{"compound": "diamond cubic Si", "space_group": "#227", "system": "C_Si–N_i pair, charge 0, spin 1/2, about C1 symmetry, nucleus: Si with 4 Si at 2.36 to 2.45 Å, 3.37 Å from the atom with the most spin", "method": "HSE06 hybrid DFT", "Voronoi atomic spin population ρ [electrons]": 0.043, "local s-channel spin population (PAW-sphere projection) [electrons]": 0.008, "p-orbital spin population in the atom's PAW sphere [electrons]": -0.001, "d-projected spin magnetization within the atom's PAW sphere [electrons]": 0.005}